DFT results

Sr2Ni [Pnma]
functional: r2SCAN+rVV10
volume: 36.3 Å³ per atom

C19H11NO3 [P-1]
functional: r2SCAN+rVV10
nearest neighbours (H–O): 0.98 Å
nearest neighbours (C–H): 1.08 Å
nearest neighbours (C–O): 1.21 Å
nearest neighbours (C–C): 1.37 Å
nearest neighbours (C–N): 1.39 Å